Calculated properties

With DFT (LDA), we obtain for a TiO$_{2}$/ZrO$_{2}$ superlattice (anatase structure, (100) orientation) (3 and 1 cation planes in turn, stress-free, space group P21/m, the ideal anatase cell's axes, single domain at 0 K and fixed strain) (remark: the same calculation in r2SCAN+rVV10 missed its lab check) a smallest principal component of the static permittivity tensor of 24.4, a middle eigenvalue of the static dielectric tensor of 50.5 and a highest principal value of the static permittivity tensor of 76.3.
Calculations on Ruddlesden-Popper Sr$_{5}$Ti$_{4}$O$_{13}$ with 2 Sr replaced by Ba per 2 formula units (lowest arrangement found, stress-free, space group Cm, the ideal Ruddlesden-Popper cell's axes a ≤ b, single domain at 0 K and fixed strain) with r2SCAN+rVV10 with PBEsol's Born charges and ε∞ (remark: this method missed its lab check; a very soft mode makes the permittivity uncertain along one axis; functionals disagree on whether it's polar; the cell is polar, so this may be a frozen ferroelectric's response) yield a smallest principal component of the static permittivity tensor of 53.5, a middle eigenvalue of the static dielectric tensor of 311 and a highest principal value of the static permittivity tensor of 520.
With r2SCAN+rVV10 with PBEsol's Born charges and ε∞, we obtain for perovskite CaTiO$_{3}$ with 1 Ca replaced by Na and 1 Ti by Nb in a supercell of 8 formula units (single SQS cell clamped at its stress-free shape and volume, P1 space group, pseudocubic setting with a ≤ b ≤ c, one domain, T = 0 K) (remark: this method missed its lab check; the perovskite cell's tilts and polarity may come from its cation order; the cell is polar, so this may be a frozen ferroelectric's response; its force constants are noisier than usual; r2SCAN+rVV10 overestimates undoped CaTiO3's permittivity) a smallest principal component of the static permittivity tensor of 86.1, a middle eigenvalue of the static dielectric tensor of 167 and a highest principal value of the static permittivity tensor of 346.
With r2SCAN+rVV10 with PBEsol's Born charges and ε∞, we obtain for K-doped perovskite SrZrO$_{3}$ with 1 V_O (2 K_Sr per 8 f.u.) (lowest-energy configuration found, zero stress, space group Pm, pseudocubic axes a ≤ b ≤ c, single-domain response at 0 K and constant strain) (remark: this method missed its lab check; the cell is polar, so this may be a frozen ferroelectric's response) a smallest principal component of the static permittivity tensor of 29.9, a middle eigenvalue of the static dielectric tensor of 31.6 and a highest principal value of the static permittivity tensor of 35.4.
With r2SCAN+rVV10 with PBEsol's Born charges and ε∞, we obtain for Ruddlesden-Popper-type Ba$_{4}$Ti$_{3}$O$_{10}$ ((001) film at -2% biaxial strain, space group Fmm2, the ideal Ruddlesden-Popper cell's axes a ≤ b, single domain at 0 K and fixed strain) (remark: this method missed its lab check; functionals disagree on whether it's polar; the soft mode is very sensitive to the pseudopotentials; the cell is polar, so this may be a frozen ferroelectric's response) a smallest principal component of the static permittivity tensor of 60.3, a middle eigenvalue of the static dielectric tensor of 280 and a highest principal value of the static permittivity tensor of 357.
With r2SCAN+rVV10 with PBEsol's Born charges and ε∞, we obtain for rutile TiO2 with 2 La for Ti and 1 W for Ti in 16 formula units (lowest arrangement found, stress-free, space group P1, the ideal rutile cell's axes a ≤ b, single domain at 0 K and fixed strain) (remark: this method missed its lab check; the rutile cell is partly reconstructed; the rutile cell can't hold a distortion that may lower it; the cell is polar, so this may be a frozen ferroelectric's response; undoped rutile TiO2 comes out much too soft) a smallest principal component of the static permittivity tensor of 28.4, a middle eigenvalue of the static dielectric tensor of 58.8 and a highest principal value of the static permittivity tensor of 75.0.
Calculations on (In, H) co-doped anatase TiO$_{2}$ (1 In_Ti + 1 H_i in 16 f.u.) (lowest-energy arrangement found, stress-free, space group Pm, axes of the ideal anatase cell with a ≤ b, single domain at 0 K, clamped strain) with r2SCAN+rVV10 with PBEsol's Born charges and ε∞ (remark: this method missed its lab check; the cell is polar, so this may be a frozen ferroelectric's response) yield a smallest principal component of the static permittivity tensor of 25.9, a middle eigenvalue of the static dielectric tensor of 59.4 and a highest principal value of the static permittivity tensor of 99.3.
With DFT (PBEsol), we obtain for perovskite BaTiO$_{3}$ with 1 Ti replaced by C in a supercell of 8 formula units (zero-stress R3m structure, a$_{pc}$ ≤ b$_{pc}$ ≤ c$_{pc}$, single domain, fixed strain, T = 0 K) (remark: the same calculation in r2SCAN+rVV10 missed its lab check; functionals give different forms of the perovskite cell; the cell is polar, so this may be a frozen ferroelectric's response) a smallest principal component of the static permittivity tensor of 33.1, a middle eigenvalue of the static dielectric tensor of 54.1 and a highest principal value of the static permittivity tensor of 54.1.